Formula & Symmetry & System & Functional & Remark & Result \\
\hline
ordered SrPd$_{2}$P$_{0.5}$Sb$_{1.5}$ & P$\bar{4}$m2 & Sn substitutional on Sb (4-fold site), substitution level 1/12 & r2SCAN & - & substitution energy E$_{sub}$ 0.21 eV \\
Mn6Rh5Pd & Cmmm & (010) surface, 6.4 Å film & HSE06 & - & total magnetic moment per atom 2.46 μB/atom \\
(001)-oriented MgScPt surface & Pnma & 8.3 Å slab & HISS & doubtful: it includes the strain energy of another functional's geometry & surface energy γ 1.31 J/m² \\
NbAu$_{2}$ & I4/mmm & - & r2SCAN & - & formation energy -0.16 eV atom⁻¹ \\
(10$\bar{1}$0)-oriented CsH surface & P6$_{3}$/mmc & 18.6 Å slab & HSE06 & - & conduction band minimum below the vacuum level 0.42 eV \\
(100)-oriented K$_{3}$H$_{2}$F surface & Immm & 3.9 Å slab & PBEsol & - & ionization potential (IP) 3.61 eV \\
V4Fe5Al & P4/mmm & - & PBEsol+DMFT & - & max. long-lived d moment (PM state) 0.880 Bohr magnetons; largest equal-time local magnetic moment of any d shell 1.903 Bohr magnetons; m*/m$_{band}$ 1.946 \\
(010)-oriented Au$_{7}$Ag$_{5}$ surface & C2/m & 13.0 Å slab & HSE06 & doubtful: it includes the strain energy of another functional's geometry & surface energy γ 0.99 J/m² \\
TaNb$_{2}$W$_{2}$Si$_{10}$ & Fmmm & - & r2SCAN & - & average volume per atom 14.1 Å3/atom \\
LaAl3Ge2 & P63/mmc & neutral Al-on-La antisite, 48-atom cell & PBEsol & - & DOS near E$_{F}$ (about ±0.4 eV) 0.444 states/eV per atom \\
VPd5As & P4/mmm & Sb substituting for As, 1 in 4 & MGGAC & - & DOS near E$_{F}$ (about ±0.4 eV) 0.430 states/eV per atom; spin polarization near the Fermi level 48.91 %; total magnetization of the cell 8.666 Bohr magnetons; maximum site-projected spin moment 2.059 Bohr magnetons \\
(001)-oriented LaSeO$_{3}$F surface & P2$_{1}$/m & 13.4 Å slab & r²SCAN+D3(BJ)-ATM & - & conduction band minimum below the vacuum level 1.23 eV \\
CsCdVCl$_{6}$ & P312 & - & PBEsol & - & computed HOMO-LUMO energy gap ΔE$_{HL}$ 0.000 eV \\
Cs$_{2}$AgCl$_{3}$ & Pnma & neutral interstitial H, 48-site supercell & BEEF-vdW & doubtful & computed widest band gap in the vicinity of the Fermi level 1.766 eV \\
L12 Pt$_{3}$Ag & Pm$\bar{3}$m & - & HSEsol & - & DOS near E$_{F}$ (about ±0.2 eV) 0.661 states/eV per atom \\
γ-MoC & - & In substitutional on Mo, substitution level 1/18 & PBEsol & - & substitution energy E$_{sub}$ 5.28 eV \\
Ca$_{3}$MgLa$_{2}$Pt$_{4}$ & C222 & - & revTPSS & doubtful: it includes the strain energy of another functional's geometry & formation energy -0.62 eV atom⁻¹ \\
(110)-oriented Ti$_{3}$In surface & Fm$\bar{3}$m & 9.3 Å slab & PBEsol & doubtful: the cells may differ in a second way, such as a distortion that only some of them made, so their differences needn't come from the stated change & surface energy γ 1.54 J/m² \\
MnVSn$_{2}$Se$_{8}$ & P$\bar{1}$ & - & rVV10 & not the ground state; doubtful: it relaxed to a cell whose proportions differ from the given one's by over 8% & average volume per atom 24.0 Å3/atom \\
Ni$_{7}$Ge & Fm$\bar{3}$m & Si substitutional on Ge, substitution level 1/4 & SOGGA11 & - & DOS near E$_{F}$ (about ±0.4 eV) 1.485 states/eV per atom; spin polarization near the Fermi level -37.94 %; total magnetization of the cell 10.87 Bohr magnetons; maximum site-projected spin moment 0.588 Bohr magnetons \\
HfRuPdGa & I$\bar{4}$m2 & Ti substitutional on Hf, substitution level 1/8 & r2SCAN & - & substitution energy E$_{sub}$ 0.07 eV \\
La$_{3}$Pd$_{2}$Au$_{3}$ & Cmcm & - & PBEsol & - & DOS near E$_{F}$ (about ±0.4 eV) 0.533 states/eV per atom; G$_{VRH}$ 24.48 GPa; modulus of elasticity (Hill average) 67.09 GPa; Poisson's ratio (Voigt–Reuss–Hill average) 0.370; longitudinal sound speed in the polycrystalline material 3.291 km/s; speed of sound (shear waves, polycrystal) 1.493 km/s \\
HfRuNiZn & Pmmm & Li substitutional on Ni, substitution level 1/8 & r2SCAN & - & DOS near E$_{F}$ (about ±0.4 eV) 0.316 states/eV per atom \\
SrAu$_{2}$Ga$_{2}$ & P4/nmm & neutral vacancy on the Au sublattice (4-fold site), 30-site supercell & r2SCAN & - & DOS near E$_{F}$ (about ±0.4 eV) 0.437 states/eV per atom \\
(100)-oriented Au$_{2}$Zn$_{3}$ surface & Fdd2 & 6.9 Å slab & r2SCAN & - & DOS near E$_{F}$ (about ±0.2 eV) 0.227 states/eV per atom \\
LiMnO$_{2}$ & Fddd & Zn substitutional on Li, substitution level 1/8 & B3LYP & - & computed widest band gap in the vicinity of the Fermi level 2.409 eV; computed HOMO-LUMO energy gap ΔE$_{HL}$ 2.409 eV; total magnetization of the cell 1 Bohr magnetons; maximum site-projected spin moment 4.272 Bohr magnetons \\
ordered Zr$_{0.5}$Ti$_{0.5}$CuSi$_{2}$ & P4mm & neutral Si antisite on the Cu site, 32-atom cell, chemical potentials of the pure elements & r2SCAN & - & formation energy E$_{f}$ 0.06 eV \\
LaHfNO$_{2}$ & I2$_{1}$2$_{1}$2$_{1}$ & C substitutional on N, substitution level 1/6 & PBEsol & - & substitution energy E$_{sub}$ 4.50 eV \\
(11$\bar{2}$0)-oriented V$_{4}$AuC$_{2}$S surface & P$\bar{6}$m2 & 4.5 Å slab & r2SCAN & - & electron work function 4.37 eV \\
(101)-oriented Zr$_{5}$Mo surface & P4/mmm & 9.5 Å slab & r2SCAN & - & electron work function 3.34 eV \\
CsCaN$_{3}$O$_{6}$ & R3 & neutral native Cs interstitial, 44-site supercell & r2SCAN & - & total magnetization of the cell 1 Bohr magnetons; maximum site-projected spin moment 0.077 Bohr magnetons \\
ordered Ta$_{0.75}$Nb$_{0.25}$Cr$_{2}$ & P$\bar{4}$m2 & - & PET-OMat-S (machine-learned potential) & - & bulk modulus B 234 GPa \\